free-standing ZrO₂ slab (parent phase: polar orthorhombic Pca21, orientation: (011), cation layers: 8), polar axis c, with 1 × (O added as a peroxide) on each face per 38 Å² cell, faces named by its polarization as cut; HSE06 on r²SCAN+rVV10 geometries (remark: not checked against measurements; the film left that phase as it relaxed, and what it became depends on the search; the bare film is only metastable); chemisorption energy per O from O₂ as a peroxo species on the bare film (negative when favoured) -0.668 eV
free-standing (001) slab of tetragonal (P42/nmc) HfO₂ with 6 cation layers, reference cell for hkl: 3.6 × 3.6 × 5.2 Å, O → NH substitutions per face: 1 per 25 Å²; LDA on r²SCAN+rVV10 geometries (remark: not checked against measurements; the bare film is only metastable; it may have no barrier to the lower form; only metastable); energy per O-to-NH exchange on the clean film by reaction with NH₃ and loss of H₂O (products minus reactants) 0.894 eV
free-standing (100) slab of antipolar orthorhombic (Pbca) Hf₀.₅Zr₀.₅O₂ with 6 cation layers, indexed with a = 10.0 Å, b = 5.2 Å, c = 5.1 Å, alternating Hf/Zr layers, coverage of 3 H₂O per 27 Å² surface cell on each side; PBEsol on r²SCAN+rVV10 geometries (remark: the same calculation in r2SCAN+rVV10 missed its lab check; the bare film is only metastable); [E(slab + n H₂O) − E(bare slab) − n E(H₂O)]/n -1.313 eV